First-principles data

Within optB88-vdW//rev-vdW-DF2, the CH3NC(CH3)NCH + O → CH3NC(CH3)NC + OH reaction with all species adsorbed on Ru(10-15) (remark: the same calculation in rev-vdW-DF2 missed its lab check) is found to have an ETS − EIS, with the reactants adsorbed separately as the initial state of 1.32 eV. the reaction CH3CH2OH* + I* → CH3CH2O* + HI* on Mo(110) was studied in RPBE//rev-vdW-DF2, where its ETS − EIS, with the reactants adsorbed separately as the initial state equals 1.41 eV.